r2SCAN meta-GGA run on Cu5PSn (P4/mmm) finished: bulk modulus = 127 GPa
r2SCAN meta-GGA run on Au2Ba2Sn (C2/c) finished: calculated band gap with spin-orbit coupling = 0.00 eV